Calculated properties

Crystal	Symmetry	Case	Method	Remark	Result
gas-phase ion-pair formation e⁻ + ZnEt2(NHMe2) → ZnEt(NHMe2)⁺ + C2H5⁻ + e⁻	-	-	r²SCAN-D4//ωB97X-D3(BJ)	not checked against measurements	reaction threshold energy from thermochemistry at 0 K 7.86 eV
cadmium(II) telluride (CdTe)	F-43m, cubic	intrinsic-type stacking fault on the (111) plane, compressed by 3% perpendicular to the plane, with the work term for that constant stress included	r²SCAN	-	normal displacement across the fault (positive for expansion) 0.029 Å; electron potential-energy step across the fault, towards the cation face 0.019 eV
SiO2/4H-SiC (polar faces)	-	C atom (bonded to 4 Si at 1.85 to 1.88 Å; 4.0 Å into the 4H-SiC from the interface at the Si face (0001) of 4H-SiC) in a stack	HSE06	one small model of the interface	q_C (IAO, ground state) -1.09 e
polar orthorhombic (Pca21) Hf0.5Zr0.5O2 with Ce on 25% of the cation sites	-	stress-free, one quasi-random Hf12Zr12Ce8O64 cell, uniform polarization reversal through the tetragonal structure	r²SCAN	the same calculation in r2SCAN+rVV10 missed its lab check; real films switch at far lower fields	intrinsic coercive field from max. dE/dP along the path, forward switching 6.2 MV/cm; intrinsic coercive field from the maximum slope of the switching path, backward 4.5 MV/cm
non-crystalline Zr2Al2O7	-	reaction Al-O + NH3 → Al-NH2 + H-O of one molecule with one Al-O bond, at one 1.78 Å bond picked as typical, with the attacked Al bonded to 5 O, and the leaving O to 2 Al and 1 Zr at angles of 95° and 136° to the bond, with the molecule beside it, before it reacts	r²SCAN+rVV10	a learned potential made the glass; other bonds change too	Al(attacked)–O(leaving) distance 1.86 Å; Al–N distance (attacked atom to the molecule's N) 1.87 Å; internuclear distance r from the transferred H to the N of the attacking molecule 1.03 Å; O(leaving)–H(transferred) distance 2.68 Å
dipolar dissociation (DD) channel e⁻ + La(SiH3)Cl2 → [SiH3]⁻ + [LaCl2]⁺ + e⁻ (gas phase)	-	-	ωB97M-V//ωB97X-D3(BJ)	not checked against measurements	reaction threshold energy from thermochemistry at 0 K 6.86 eV
polar Pca2_1 Hf0.5Zr0.5O2(001) slab between the (110) faces of two tungsten electrodes shorted together	-	8 cation planes thick, ordered alloy, bcc W strained to fit the film, abrupt single-domain model, polarization counted from cubic fluorite, with 1/2 O removed for each outermost cation at its top interface, polarized away from the top interface, at the interface that the polarization points toward	r²SCAN+rVV10	not checked against measurements	surface density of contacts between the film's O and the electrode's W 8.8 per nm²; length of the shortest contact between oxygen in the film and tungsten in the electrode 2.02 Å; average O(film)–W(electrode) bond length 2.09 Å; surface density of contacts between the film's Zr and the electrode's W 15.1 per nm²; length of the shortest contact between zirconium in the film and tungsten in the electrode 2.82 Å; average Zr(film)–W(electrode) bond length 3.26 Å
gas-phase dissociative ionization e⁻ + Rh(NMe2)3 → Rh(NMe2)2⁺ + NMe2 + 2 e⁻	-	-	ωB97M-V//ωB97X-D3(BJ)	not checked against measurements; the double hybrid and the other functionals disagree; a ground state's spin is unsure; spin-contaminated	reaction threshold energy from thermochemistry at 0 K 9.03 eV
free-standing (100) slab of tetragonal (P42/nmc) ZrO2 with 8 cation layers	-	indexed with a = 3.6 Å, b = 3.6 Å, c = 5.2 Å, 3 × (O → NH) per 37 Å² on each surface	r²SCAN+rVV10	not checked against measurements; it may have no barrier to the lower form; sensitive to the arrangement of H; only metastable	CN_eff (cation layer 1 from the higher-E_vac side) 5.6; CN_eff (cation layer 2 from the higher-E_vac side) 6.3; CN_eff (cation layer 3 from the higher-E_vac side) 7.0; CN_eff (cation layer 4 from the higher-E_vac side) 7.0; CN_eff (cation layer 5 from the higher-E_vac side) 6.8; CN_eff (cation layer 6 from the higher-E_vac side) 7.2
Cu2O(100) with 5.6 bridging OH per nm² (a model of copper's native oxide)	-	reaction Hf(NMe2)4 → Hf(NMe2)3* + NMe2* (Hf(NMe2)4 = tetrakis(dimethylamido)hafnium) at a full inhibitor layer of 3-hexyne (bound by hexyne + H* → C6H11*; 2.8 per nm²), 1.43 nm² cell, gas at 10 Pa	transition-state theory on HSE06-D3(BJ)//r²SCAN+rVV10	not checked against measurements; a higher saddle may lie on the way; a product has no bond to the surface, and might desorb; a surface atom is drawn up, over an unknown barrier; an unconfirmed saddle; the product can fall back, so it assumes a further step that takes 1 s; with estimated vibrations	log10(net TOF / s⁻¹) at 150 °C, without competing reactions -34.9; log10(net TOF / s⁻¹) at 250 °C, without competing reactions -31.2; log10(net TOF / s⁻¹) at 350 °C, without competing reactions -29.1
Si(001)-(2×1) with all other surface sites capped by H	-	reaction Cl* + H* → HCl(g) (recombinative desorption) with one atom from each of two neighbouring top atoms that aren't dimerised (GeH-Cl and GeH-H), lateral cell area of 2.36 nm²	ωB97M-V//r²SCAN+rVV10	r2SCAN+rVV10 missed its lab check on barriers; a higher saddle may lie on the way; a lower path may exist; the surface rearranged as it relaxed	ΔE‡ 1.92 eV; energy barrier of the reverse surface reaction, from adsorbed products 1.59 eV
dissociation of adsorbed Ti(CH2) into adsorbed Ti and adsorbed CH2 on the Al-terminated Al3Ti(110) surface	-	-	RPBE//rev-vdW-DF2	the program warned about an electronic state	activation energy (E_a) relative to the adsorbed reactant state 0.73 eV
clean TiN(100)	-	reaction [C4H10O3Si]H* + MoCl5 → [C4H10O3Si]MoCl4* + HCl at a full inhibitor layer of butyltrihydroxysilane (bound by Si(nBu)(OH)3 → SiC4H11O3* + ½ H2; 5.6 per nm²), less one molecule per cell,, slab cell with a surface area of 1.78 nm²	r²SCAN+rVV10	not checked against measurements; the adsorbed precursor is ionized, so this holds only at about one per cell	ΔE‡ (from the adsorbed state) 1.15 eV
a-In–Ga–Zn–O with cation ratio In:Ga:Zn = 4:2:3	-	O atom (neighbours Zn at 2.04 Å (which has 4 O), In at 2.17 Å (5 O), In at 2.24 Å (5 O), In at 2.26 Å (5 O); 2.33 Å from the defect) at interstitial H (charge 0; as H on metal; nearest metals In at 2.0 Å, In at 2.2 Å, Ga at 2.3 Å, In at 2.5 Å and In at 3.3 Å)	LAK on r²SCAN geometries	a learned potential made the glass; this form is never the stable one in HSE06	s-orbital spin population in the atom's PAW sphere 0.004 electrons; l = 1 projected spin population in the atom's PAW augmentation sphere 0.093 electrons
underdense amorphous InGaZnO4 of density 5.53 g/cm³	-	O atom (bonded to 1 In, 1 Ga and 1 Zn at 1.82 to 2.26 Å), quenched, defect-free, sample ID 2	r²SCAN	such values missed their lab check; a learned potential made the glass	C_Q(¹⁷O) 4.76 MHz; η_Q 0.36
Sigma-3 (111)[1-10] symmetric tilt grain boundary in face-centred cubic Ag	-	-	PBEsol	not checked against measurements	separation energy 2.03 J/m^2
surface reaction C2H4(ads) → CH2CH(ads) + H(ads) on Al/Sc-terminated Al3Sc(111) initially covered with 13.8 N adatoms per nm²	-	lateral cell area: 1.16 nm²	r²SCAN+rVV10//rev-vdW-DF2	not checked against measurements; the surface itself rearranges; the layer rearranges into a lower form than its reference; the layer rearranges into a higher form than its reference, and a lower one may exist; the layer has a lower arrangement that the search missed; the layer is metastable	reaction energy for separately adsorbed reactants and products -0.01 eV
a-In–Ga–Zn–O with cation ratio In:Ga:Zn = 1:2:1	-	O atom (bonded to 1 Ga and 3 Zn at 1.86 to 2.17 Å), quenched, defect-free, sample ID 3	HSE06 on r²SCAN geometries	such values missed their lab check; a learned potential made the glass	C_Q(¹⁷O) 1.80 MHz
3C-carborundum	-	H dopant on a C site (HC), q = +3, defect density 1×10²⁰ cm⁻³, without phonon-carrier scattering	HSE06 (partly with r²SCAN force constants) + T-matrix and Boltzmann transport	the same calculation in r2SCAN missed its lab check on dopants that give free carriers; the defect's scattering is probably a little low; from a small supercell, whose images affect the defect strongly; rough, as an atom is too loosely held to be harmonic	κ_L (300 K, boundary MFP 20 nm) 29.3 W m-1 K-1; κ_L (300 K, boundary MFP 100 nm) 59.7 W m-1 K-1; κ_L (300 K, boundary MFP 1000 nm) 90.3 W m-1 K-1
Si0.5Ge0.5(100), with OH on each dimer's Si and H on its Ge, on alternate sides of the row	-	reaction O-H* + SiMe3(NMe2) → O-SiMe3* + HNMe2 (SiMe3(NMe2) = (dimethylamino)trimethylsilane), slab cell with a surface area of 1.22 nm²	rev-vdW-DF2//r²SCAN+rVV10	r2SCAN+rVV10 missed its lab check on barriers; one random arrangement of the alloy	ΔE‡ (from the adsorbed state) 0.48 eV; transition-state energy relative to the separated reactants -0.35 eV
clean Cu(111) single-crystal surface	-	ordered monolayer of the thiol C6H6S (R-SH → RS* + ½ H2, R = phenyl), packing density 3.64 molecules/nm², 1 per supercell	r²SCAN+rVV10 on rev-vdW-DF2 geometries	not checked against measurements; without the metal adatoms that real thiolates bind	energy change per molecule on reaction of the gas with the uncoated surface (negative if energy is released) -1.66 eV
the gas-phase dissociative electron attachment e⁻ + InCl(OH) → In(OH)⁻ + Cl	-	-	CCSD(T)//ωB97X-D3(BJ)	not checked against measurements	reaction threshold energy from thermochemistry at 0 K 1.83 eV
wurtzite GaN	P63mc	Sc on Ga's site next to a vacancy of N, net spin 1 μB at charge 0 and 2 μB at charge -1	HISS	the spin is unsure	offset ΔQ of the potential energy curve minima for charge states 0 and -1 2.18 amu^½ Å; maximum atomic displacement between charge states 0 and -1 0.12 Å
HCl adsorbed on the Si-terminated (112) surface of tetragonal WSi2	-	-	detailed balance with unit sticking on optB88-vdW//rev-vdW-DF2	the same calculation in rev-vdW-DF2 missed its lab check on binding energies	desorption rate constant at 200 °C, log10(k/s⁻¹) 11.2; desorption rate constant at 300 °C, log10(k/s⁻¹) 11.6; desorption rate constant at 400 °C, log10(k/s⁻¹) 11.9
4-layer stack of BN in Ab Bc Ca Ab stacking	-	stacking written from the bottom layer up, anion sites capitalized, field-effect doping with two symmetric gates, 300 K electronic temperature, no relaxation upon doping	rev-vdW-DF2	not checked against measurements; rough if the carriers fill a light pocket	height of the Fermi level above the top of the valence band at 3×10¹³ holes per square centimeter -1 meV; height of the Fermi level above the top of the valence band at 1×10¹³ holes per square centimeter 26 meV; height of the Fermi level above the top of the valence band at 0.3×10¹³ holes per square centimeter 53 meV
Al0.67Sc0.33N (wurtzite), Y content 8.33% of cation sites	-	(0001) film, +1% biaxial strain, one Al28Sc16Y4N48 SQS, single-domain	LDA	not checked against measurements	second-order elastic constant C11 274 GPa; second-order elastic constant C12 156 GPa; second-order elastic constant C13 139 GPa; second-order elastic constant C33 154 GPa; second-order elastic constant C44 105 GPa
RuSi	Pm-3m	C trapped at a vacancy of Si, C next to 1 Si and 4 Ru, including the vacancy's formation, C taken from diamond, removed Si referred to the pure element	r²SCAN+rVV10 on rescaled r²SCAN geometries	not checked against measurements	E_sol (no ZPE) 3.06 eV
aqueous [MoO3(C2H4NO2)(H2O)]⁻	-	distorted octahedral, singlet, ligand bound by 1 amine N and 1 carboxyl O; ligand, in any protonation state: glycinate	ωB97M-V/SMD//B3LYP-D4 with no outer waters	-	HOMO level -9.914 eV; lowest unoccupied molecular orbital (LUMO) energy (state may be diffuse) 0.786 eV; solvation energy from a continuum solvent model -377.0 kJ mol⁻¹; magnitude of the dipole moment with the center of mass as origin 14.02 D
Pt3Ga	I4/mcm	r2SCAN structure	HSE06	the lattice has imaginary phonons at 295 K in one or more functionals	ρ₀λ product along a (constant mean free path approximation) 12.3 ×10⁻¹⁶ Ω m²; ρ₀λ product along c (constant mean free path approximation) 15.5 ×10⁻¹⁶ Ω m²; ρ×λ figure of merit (constant mean free path, from the isotropic average of the conductivity tensor) 13.2 ×10⁻¹⁶ Ω m²
titanium disilicide (TiSi2)	Fddd, orthorhombic	self-supporting film (orientation (010), thickness 1.24 nm), a < b < c setting, 18 atomic planes, Si-terminated top and bottom, as-cut spacing of 0.72 Å to the next Ti plane, 300 K, I ∥ [100]	r²SCAN	not checked against measurements	width-normalized ballistic conductance at ΔE_F = -0.2 eV 10.1 G₀/nm; width-normalized ballistic conductance at ΔE_F = -0.1 eV 9.54 G₀/nm; width-normalized ballistic conductance at ΔE_F = +0.1 eV 8.56 G₀/nm; width-normalized ballistic conductance at ΔE_F = +0.2 eV 7.17 G₀/nm
uncovered (0001) face of ruthenium	-	band of the symmetric Ru-F stretch of F bonded to three Ru (one mode per cell) at the reacting site before the step F* + BF2* → BF3 (earlier: BF3 dissociates at its bond to F), A_cell = 1.0 nm²	rev-vdW-DF2	-	mean bond length ⟨r⟩ of the stretching bonds 2.263 Å
one Pb atom on free-standing pristine monolayer 1H-MoTe2	-	where it lands	r²SCAN+rVV10	-	net Bader charge of Pb 0.16 e; atomic moment of lead by Hirshfeld analysis 1.38 μ_B; net spin moment 2 μ_B; d_min(Pb–Te) 2.91 Å